{"formula": "FeOCl-type zirconium nitride iodide", "xc": "r2SCAN+rVV10", "formation energy from the elements [eV per atom]": -1.67}
{"formula": "Lu2H2TeSe", "sg": "Pmc2_1, #26", "xc": "rev-vdW-DF2", "formation energy from the elements [eV per atom]": -1.22}
{"formula": "Li2CaBeF6", "sg": "Cmc2_1, #36", "xc": "r2SCAN", "formation energy from the elements [eV per atom]": -3.55}
{"formula": "MoIr3", "sg": "Pm-3m, #221", "xc": "r2SCAN", "formation energy from the elements [eV per atom]": -0.29}